Computed values

DD-r2SCANH run on monoclinic indium orthoniobate [P2/c, #13], [100] axis strained uniaxially by +1.6% finished: calculated minimum vertical band gap = 5.491 eV
LDA run on monoclinic HfTi₃O₈ [C2/m, #12] finished: calculated minimum vertical band gap = 1.886 eV
DD-r2SCANH run on monoclinic Pb₂ZnO₂Cl₂ [C2/m, #12] finished: calculated minimum vertical band gap = 4.294 eV
B1WC run on rhombohedral RbCuF₆ [R3̄, #148], using the CsCuF₆ cell parameters finished: calculated minimum vertical band gap = 2.458 eV
DD-RSH-CAM run on monoclinic Zn₃AsCl₃ [Pm, #6] finished: calculated minimum vertical band gap = 2.980 eV
r2SCAN run on orthorhombic lithium metatantalate [Pnma, #62], pressurized to 3 GPa finished: calculated minimum vertical band gap = 3.387 eV; vs expt.: LiTaO3 (R3c) at ambient pressure: smallest direct gap = 4.9 eV (298 K)
HSE06 run on Ba2CdAs2 [Ibam], +3% shear strain between [001] and [010] finished: calculated minimum vertical band gap = 1.510 eV, energy relative to the unstrained structure = 1.472 meV per atom, shear stress σs = 0.476 GPa
r2SCANh run on wolframite-type gallium orthotantalate, +3% isotropic strain within the (001) plane finished: calculated minimum vertical band gap = 5.006 eV
HSE06 run on rhombohedral In₅AgSeS₇ [R3m, #160] finished: calculated minimum vertical band gap = 1.061 eV
LDA run on orthorhombic MgSnPSb [I2₁2₁2₁, #24], using the MgSnPAs cell parameters finished: calculated minimum vertical band gap = 0.602 eV
MS2 run on tetragonal Y₅AgSe₈ [I4̄, #82], shear strain of +3.38% between the [001] and [100] directions finished: calculated minimum vertical band gap = 2.044 eV
HSE06 run on AgGaOS [P21/c] finished: calculated minimum vertical band gap = 1.837 eV, median photon energy of the optical transitions = 6.821 eV
r2SCANh run on lonsdaleite germanium, shear strain of +3% between the [0001] and [11̄00] directions finished: calculated minimum vertical band gap = 0.465 eV
r2SCAN run on triclinic C₁₂H₁₄N₄O₆Cd [P1̄, #2] finished: calculated minimum vertical band gap = 2.900 eV
TPSSh run on tetragonal tungstia [P4/ncc, #130] (remark: doubtful: the cell's symmetry or starting geometry may have kept it from a lower structure) finished: calculated minimum vertical band gap = 1.330 eV, median photon energy of the optical transitions = 5.320 eV; vs expt.: WO3 (P21/c): smallest direct gap = 3.5 eV (direct optical gap, photoelectrochemical)
HSE06 run on orthorhombic Cd₂SbPO₆ [Cmcm, #63] finished: calculated minimum vertical band gap = 4.012 eV, harmonic mean of the directional hole effective masses = 3.909 mₑ